We ran r2SCAN on a Zn atom (neighbours O at 1.89, 1.95 and 2.00 Å; H at 1.67 Å; nearest metal Zn at 3.01 Å; 1.67 Å from the defect) at an O vacancy holding one H (charge 0; as H on metal; the missing O was bonded to 1 In, 2 Ga and 1 Zn; nearest metals Ga at 1.7 Å, Ga at 1.9 Å, Zn at 1.9 Å, In at 2.6 Å and Ga at 3.2 Å) in amorphous In-Ga-Zn-O (In:Ga:Zn = 1:3:6) (remark: not checked against measurements; a learned potential made the glass; the isotropic part lacks core polarization; this form is never the stable one in HSE06) and found that its A_iso(⁶⁷Zn) is 37.3 MHz, its ⁶⁷Zn hyperfine principal value (smallest in magnitude) is 31.6 MHz, its intermediate-magnitude principal component of the zinc-67 hyperfine interaction is 35.5 MHz and its largest-magnitude principal component of the zinc-67 hyperfine interaction is 44.7 MHz.